Simulation summary

Sc3IrZn2 (010) (Cmmm, #65) by r²SCAN => surface energy σ 1.51 J m⁻²
ZnScGaO4 (R3m) by r2SCAN+rVV10 => mass per unit volume 5.18 g cm⁻³, energy relative to competing phases 38 meV atom⁻¹, cohesion energy 5.54 eV/atom
Cu2ZnSiSeS3 (Pc, #7) by r²SCAN => bulk modulus K 82 GPa
Sr2Bi2Te5 (P-3m1, #164), temperature: 300 by Boltzmann equation in PET-MAD, on a structure that the potential relaxed and DFT didn't => phonon mean-free-path at a normalised accumulated thermal conductivity of 0.5 at 300 K (Peierls–Boltzmann equation, ML interatomic potential) 20.7 nm
CoAl6 (Cmcm, #63) by r2SCAN+rVV10 => E_p,mid/E_p,max of the three principal plasma energies 0.86, solar absorptivity of a planar surface 30 %, T_vis (daylight, 10 nm thick film) 12 %, −ε′/ε″ (633 nm) 0.37, reflectivity at 633 nm 71 %, absolute reflectance anisotropy between polarizations at 633 nm 4 points
SnMoO4 (I41md, #109) by r²SCAN => volume-normalized absorption cross-section of a small spherical particle in water, averaged over λ = 400–700 nm 1.2 μm² per μm³
CrGeO4 (Cmmm, #65) by r²SCAN => volume 9.4 Å³/atom
Heusler Co2TiSn (110) (Fm-3m, #225) by r²SCAN => workfunction 4.49 eV
Sc2InC (P63/mmc) by r2SCAN+rVV10 => bulk modulus K 93 GPa
Cu2ZnGeTe2S2 (Pmn21) by r2SCAN with independent particles and HSE06's gap, where absorption reaches 1 per μm (remark: by direct transitions alone, 0.32 eV above the indirect gap) => optical absorption edge taken at α = 1 μm⁻¹ 1.73 eV
Ti3Zn2O (P4132, #213) by r²SCAN => formation energy -1.15 eV/atom
Sc2MoO6 (P42/mnm, #136) by r²SCAN => lattice thermal conductivity along the most conductive direction at 300 K (BTE, r2SCAN) 7.26 W m-1 K-1
Cu5Ag2 (I4/mmm, #139) by r²SCAN => volume 13.1 Å³/atom
La2ZnO4 (Cmce, #64) by DD-r2SCANH with spin-orbit coupling => theoretical band gap E_g 3.78 eV
Ta4CoAs (P4/mcc, #124) by r²SCAN => resistivity ρ at 300 K 90.3 μΩ·cm
BaZn(CO3)F2 (P63/m, #176) by r²SCAN => κ_lat along the a axis at 300 K from the phonon Boltzmann equation in r2SCAN 1.83 W m-1 K-1, component of the lattice thermal conductivity tensor along b at 300 K (DFT-r2SCAN, BTE) 1.83 W m-1 K-1, lattice contribution to the c-axis thermal conductivity at 300 K from Boltzmann transport theory at the r2SCAN level 1.98 W m-1 K-1, phonon mean free path at 50% cumulative lattice thermal conductivity at 300 K (BTE, r2SCAN) 11.1 nm, lattice contribution to the thermal conductivity at 300 K (directional average, single isotope per element, r2SCAN + BTE) 1.90 W m-1 K-1, fractional four-phonon contribution to the inverse lifetime of heat-carrying phonons at 300 K from Boltzmann transport theory at the r2SCAN level 10.6 %
CuFe2V3O12 (P-1, #2) by r2SCAN+U => formation energy -1.86 eV/atom
Cu5SnO4(BO3)2 (P21/c) by r2SCAN+U => rigidity modulus 54 GPa, Young's modulus 139 GPa
Tc2Al (I4/mmm, #139) by r²SCAN => volume 13.9 Å³/atom
V5SiB2 (I4/mcm, #140) by r2SCAN, from the Fermi surface => mean free-carrier plasma frequency ω_pl 3.04 eV
MgBe2Te3 (Cmc21), temperature: 900, bands: hse06, carriers: electrons, doping: 19 by perturbation theory (r2SCAN) => clamped-ion permittivity ε_∞ used for AMSET transport calculations 6.3
ordered LiMg0.5Cd0.5P (I-42d, #122), temperature: 300 by r²SCAN => lattice thermal conductivity along the most conductive direction at 300 K (BTE, r2SCAN) 2.94 W m-1 K-1, lattice contribution to the thermal conductivity at 300 K (directional average, single isotope per element, r2SCAN + BTE) 2.97 W m-1 K-1, fractional four-phonon contribution to the inverse lifetime of heat-carrying phonons at 300 K from Boltzmann transport theory at the r2SCAN level 4.6 %, phonon mean free path at 50% cumulative lattice thermal conductivity at 300 K (BTE, r2SCAN) 85.5 nm, κ_lat along the a axis at 300 K from the phonon Boltzmann equation in r2SCAN 2.94 W m-1 K-1, component of the lattice thermal conductivity tensor along b at 300 K (DFT-r2SCAN, BTE) 2.94 W m-1 K-1
Zn3MoN4 (Pmn21) by r2SCANh => theoretical minimum direct band gap 3.49 eV, mass per unit volume 5.99 g cm⁻³, energy relative to competing phases -127 meV atom⁻¹
spinel ZnIn2O4 (Fd-3m) by r²SCAN => volume 12.7 Å³/atom